Computed values

formula & system & method & remark & result \\
\hline
reaction H$_{2}$* → 2 H* on Si-terminated tetragonal WSi$_{2}$(112) precovered with 12.1 O per nm² & surface cell area 1.24 nm² & optB88-vdW//rev-vdW-DF2 & not checked against measurements; the surface itself rearranges; the layer rearranges into a higher form than its reference, and a lower one may exist; may include a further rebuilding of the surface; the products may have a lower form, or attract & reaction energy (each species adsorbed separately) 0.09 eV \\
hydroxylated wurtzite ZnO(10-10), with 3.0 terminal OH, 3.0 bridging OH and 3.0 H2O per nm² & F atom (in C5HF6O2; bonded to C; one of 6 alike) of reacted hexafluoroacetylacetone (enol) (split into C5HF6O2 (on Zn) and H (on O)), coverage 0.75 per nm² & HSE06 ΔSCF on r2SCAN+rVV10 geometries & its lab check passed, but had no case like this; other products may be lower & core-level F 1s binding energy (from the vacuum level of the adsorbate-free surface, calibrated to one measured line) 693.24 eV \\
reaction CH2C* → CH2* + C* on Al-terminated D023-ZrAl3(110) & - & harmonic transition-state theory on optB88-vdW//rev-vdW-DF2 & the same calculation in rev-vdW-DF2 missed its lab check on barriers & log10 of the forward rate constant in s⁻¹ (200 °C) -3.3; log10 of the forward rate constant in s⁻¹ (300 °C) -0.4; log10 of the forward rate constant in s⁻¹ (400 °C) 1.6; log10 of the backward rate constant in s⁻¹ (300 °C, per site at unit coverages) -0.8 \\
aqueous [Sn(C$_{2}$O$_{4}$)(OH)]⁻ ion & distorted trigonal pyramidal, singlet, ligand bound by 2 carboxyl O; ligand, in any protonation state: oxalate & B3LYP-D4/C-PCM with no outer waters & - & O-H bond length of the most positive H 0.970 Å; zero-point energy 99.4 kJ/mol; coordination number of Sn 3 \\
bare ZrN(100) surface & ordered monolayer of the thiol C6H6S (R-SH → RS* + ½ H2, R = phenyl) & r2SCAN+rVV10 on rev-vdW-DF2 geometries & not checked against measurements; a small difference, which magnifies errors & reaction energy per added molecule (on going from 3.18 to 3.82 per nm², negative if favourable) -1.5 eV; reaction energy per added molecule (on going from 3.82 to 4.77 per nm², negative if favourable) -1.5 eV \\
GaP (F-43m) with S on 6.25% of the P sites (1.5×10²¹ cm⁻³) & periodic array of neutral dopants, at the undoped r2SCAN lattice, no spin-orbit coupling & TASK on r2SCAN geometries & not checked against measurements & theoretical band gap of the undoped host 2.369 eV \\
one Ar atom on free-standing monolayer h-BN with a triangular 16-atom hole (ten B and six N) whose 12 rim atoms are replaced by O & the relaxed defect's two sides differ, and one is called the upper, in its physisorption well on the upper side & r2SCAN+rVV10 & - & net spin moment 0.00 μB \\
bare amorphous InGaZnO$_{4}$ substrate & Cl atom (bonded to Ta; Cl-Ta 2.32 Å) of intact adsorbed TaCl5, areal coverage of 0.86 per square nanometer & HSE06 ΔSCF on r2SCAN+rVV10 geometries & not checked against measurements; one small patch, and a learned potential made the glass; partly dissociated, with a bond stretched by over 18%; a bond of the surface opens & core-level Cl 2p3/2 binding-energy shift (relative to Cl bonded to Ta in gaseous TaCl5, a mean over 5 such atoms) -1.39 eV \\
electron-impact ion-pair formation from gas-phase MnI(CO)3 giving Mn(CO)3⁺ and I⁻ & - & CCSD(T)//ωB97X-D3(BJ) & not checked against measurements; some of this molecule's thresholds have a large triples correction; a ground state's spin is unsure & thermochemical threshold energy at 0 K 6.91 eV \\
the aqueous cleavage of the Ge-Si bond of Ge(OH)-Si at a corner of a ten-atom cage cut from silicon and capped with H, as on a (111) face, with Si elsewhere (a cluster model of SiGe) by F⁻ & 3 further explicit waters, etchant at 1 mol/L, an alternative to the lowest path found, associative path & PBE0-D3(BJ)/SMD//B3LYP-D4 & this method missed its lab check; ωB97M-V's barriers for Ge and SiGe are far above those from measured etch rates & Gibbs energy barrier at 25 °C (largest rise from the reactants or any minimum reached first) 149.5 kJ/mol \\
amorphous In-Ga-Zn oxide (In:Ga:Zn = 2:1:2) & Ga atom (bonded to 5 O; 3.27 Å from the defect) at an O vacancy holding two H (charge +2; as one H on metal and a hydroxyl; the missing O was bonded to 2 In and 1 Zn; nearest metals In at 1.8 Å, Zn at 2.5 Å, Zn at 2.7 Å, In at 2.8 Å and Zn at 3.2 Å) & r²SCAN & such values missed their lab check; a learned potential made the glass; the structure isn't a minimum in HSE06; includes a lasting rearrangement of the glass; the sign means little, as η is near 1 & quadrupole coupling C_Q of ⁷¹Ga 20.0 MHz; field-gradient asymmetry η 0.98 \\
interstitial C near the interface of Si4O5N2 on Si(001) & 0.7 Å into the Si from interface 2, bonded to 1 H + 3 Si at charge +2, bonded to 3 Si at charge -2 & HSE & one site in one model & net spin moment (charge state 0) 0.00 μB; length of the C atom's shortest bond, to Si (charge state 0) 1.753 Å; intrinsic atomic orbital (IAO) charge of the C atom (charge state 0) -1.21 e \\